Crystal & Space group & Case & Method & Remark & Result \\
\hline
Rb2PdO2 & Immm & - & PBEsol+DMFT & - & highest long-lived on-site d-electron moment in the paramagnetic (PM) phase 0.013 μ_B; maximum short-time (τ = 0) d-shell moment 0.833 μ_B \\
MnC18N5H16O4 & P-1 & uniaxial strain ε = +1.5% along [001] & PBEsol+DMFT & - & highest long-lived on-site d-electron moment in the paramagnetic (PM) phase 3.848 μ_B; maximum short-time (τ = 0) d-shell moment 3.942 μ_B \\
Tl2VCl5Br & I4mm & - & PBEsol+DMFT & - & highest long-lived on-site d-electron moment in the paramagnetic (PM) phase 1.079 μ_B; maximum short-time (τ = 0) d-shell moment 1.694 μ_B \\
C5 Ca4 Fe1 Ni2 & C2/m & - & PBEsol+DMFT & not the ground state & highest long-lived on-site d-electron moment in the paramagnetic (PM) phase 1.749 μ_B; maximum short-time (τ = 0) d-shell moment 2.216 μ_B; quasiparticle mass renormalization 3.853 \\
NbMoAlC & P-3m1 & - & PBEsol+DMFT & - & highest long-lived on-site d-electron moment in the paramagnetic (PM) phase 0.048 μ_B; maximum short-time (τ = 0) d-shell moment 1.739 μ_B; quasiparticle mass renormalization 1.088 \\
manganese dihydride & I4/mmm & - & PBEsol+DMFT & not the ground state & highest long-lived on-site d-electron moment in the paramagnetic (PM) phase 1.985 μ_B; maximum short-time (τ = 0) d-shell moment 2.624 μ_B \\
Mg2PdO3 & Immm & +4.5% shear strain between [100] and [010] & PBEsol+DMFT & - & highest long-lived on-site d-electron moment in the paramagnetic (PM) phase 1.619 μ_B; maximum short-time (τ = 0) d-shell moment 1.710 μ_B \\
In1 O4 Ru1 & P2_1/c & - & PBEsol+DMFT & - & highest long-lived on-site d-electron moment in the paramagnetic (PM) phase 2.279 μ_B; maximum short-time (τ = 0) d-shell moment 2.622 μ_B \\
C5 Si3 V1 W1 & P3m1 & - & PBEsol+DMFT & - & highest long-lived on-site d-electron moment in the paramagnetic (PM) phase 0.135 μ_B; maximum short-time (τ = 0) d-shell moment 1.690 μ_B; quasiparticle mass renormalization 1.088 \\
Ag1 Ba2 Ni1 Sb2 & P-6m2 & - & PBEsol+DMFT & - & highest long-lived on-site d-electron moment in the paramagnetic (PM) phase 0.580 μ_B; maximum short-time (τ = 0) d-shell moment 0.989 μ_B; quasiparticle mass renormalization 2.969 \\
Fe1 Ga1 Mn2 & P4/mmm & - & PBEsol+DMFT & - & highest long-lived on-site d-electron moment in the paramagnetic (PM) phase 2.055 μ_B; maximum short-time (τ = 0) d-shell moment 2.728 μ_B \\
Al7 Ti1 & Fm-3m & - & PBEsol+DMFT & - & highest long-lived on-site d-electron moment in the paramagnetic (PM) phase 0.279 μ_B; maximum short-time (τ = 0) d-shell moment 1.709 μ_B; quasiparticle mass renormalization 1.109 \\
Mn3Co2PtNi2 & Fmm2 & - & PBEsol+DMFT & - & highest long-lived on-site d-electron moment in the paramagnetic (PM) phase 3.174 μ_B; maximum short-time (τ = 0) d-shell moment 3.422 μ_B \\
Cr1 N5 Zr4 & R-3m & - & PBEsol+DMFT & - & highest long-lived on-site d-electron moment in the paramagnetic (PM) phase 2.422 μ_B; maximum short-time (τ = 0) d-shell moment 2.760 μ_B \\
Ni4Ag5 & I4/mmm & on the lattice of Ni4Cu5 & PBEsol+DMFT & - & highest long-lived on-site d-electron moment in the paramagnetic (PM) phase 0.169 μ_B; maximum short-time (τ = 0) d-shell moment 0.949 μ_B; quasiparticle mass renormalization 1.721 \\
B2 Ru3 Y1 & P6/mmm & - & PBEsol+DMFT & - & highest long-lived on-site d-electron moment in the paramagnetic (PM) phase 0.091 μ_B; maximum short-time (τ = 0) d-shell moment 1.504 μ_B; quasiparticle mass renormalization 1.183 \\
Al1 Fe1 Ru2 & Fm-3m & +1.6% biaxial strain in (110), no Poisson relaxation & PBEsol+DMFT & not the ground state & highest long-lived on-site d-electron moment in the paramagnetic (PM) phase 2.567 μ_B; maximum short-time (τ = 0) d-shell moment 2.811 μ_B \\
Co4 Fe1 Pt1 & F-43m & with the lattice vectors of NbCo4Pt & PBEsol+DMFT & - & highest long-lived on-site d-electron moment in the paramagnetic (PM) phase 2.670 μ_B; maximum short-time (τ = 0) d-shell moment 2.871 μ_B \\
C4 Cr1 V2 Zr1 & R3m & - & PBEsol+DMFT & - & highest long-lived on-site d-electron moment in the paramagnetic (PM) phase 0.908 μ_B; maximum short-time (τ = 0) d-shell moment 2.099 μ_B; quasiparticle mass renormalization 1.561 \\
CaPdP & Pmc21 & - & PBEsol+DMFT & - & highest long-lived on-site d-electron moment in the paramagnetic (PM) phase 0.012 μ_B; maximum short-time (τ = 0) d-shell moment 0.693 μ_B \\
Co2 Ir3 W1 & C2/m & uniaxial strain ε = -0.75% along [001] & PBEsol+DMFT & - & highest long-lived on-site d-electron moment in the paramagnetic (PM) phase 0.458 μ_B; maximum short-time (τ = 0) d-shell moment 1.542 μ_B; quasiparticle mass renormalization 1.448 \\
Al2 Pt1 Rh1 & P4/mmm & - & PBEsol+DMFT & - & highest long-lived on-site d-electron moment in the paramagnetic (PM) phase 0.046 μ_B; maximum short-time (τ = 0) d-shell moment 1.115 μ_B; quasiparticle mass renormalization 1.037 \\
Co1 In6 & P4/mmm & - & PBEsol+DMFT & - & highest long-lived on-site d-electron moment in the paramagnetic (PM) phase 0.328 μ_B; maximum short-time (τ = 0) d-shell moment 1.428 μ_B; quasiparticle mass renormalization 1.293 \\
C4 Cl3 Co1 Ge1 O4 & R3 & with the lattice vectors of C4Cl3CoO4Si & PBEsol+DMFT & - & highest long-lived on-site d-electron moment in the paramagnetic (PM) phase 0.032 μ_B; maximum short-time (τ = 0) d-shell moment 1.281 μ_B \\